Q: What does optB88-vdW//r2SCAN+rVV10 give for the reaction O-H* + Hf(NMe2)4 → O-Hf(NMe2)3* + HNMe2 (Hf(NMe2)4 = tetrakis(dimethylamido)hafnium) at a full inhibitor layer of dichlorodimethylsilane (bound by SiMe2Cl2 + H* → SiC2H6Cl* + HCl; 2.8 per nm²) on OH-terminated amorphous SiO2 (4.1 OH nm⁻²) (simulation cell cross-section 1.45 nm²) (remark: not checked against measurements; one patch of a glass that a learned potential made; the slab has a lower form)?
A: The reaction energy (from the separated reactants to the adsorbed products) is -1.47 eV and the reaction energy (from the separated reactants to the separated products) is -1.07 eV.